DFT results

Task: estimate the PBEsol result for tetragonal CaLi₂AlS₄ (I4̄2m, no. 121).
Answer: computed band gap 0.00 eV

Q: What does HISS give for rhombohedral TaW₄ (R3̄m, no. 166) (+2% biaxial strain in (112̄0), no Poisson relaxation)?
A: The computed band gap is 0.00 eV.